First-principles data

With HSE06 hybrid DFT, we obtain for a vacancy of Ga in zinc-blende GaAs [F-43m] (charge -2, spin 1/2, about C3v symmetry, nucleus: As with 3 Ga at 2.45 to 2.46 Å, with the most spin) (remark: sensitive to the k-mesh; the isotropic part lacks core polarization; in a test radical the isotropic part was over 25% off the all-electron value) a ⁷⁵As A-tensor principal value closest to zero of 201 MHz, a principal HFCC A(⁷⁵As), intermediate in magnitude of 201 MHz and a largest-magnitude principal value of the ⁷⁵As hyperfine tensor of 724 MHz.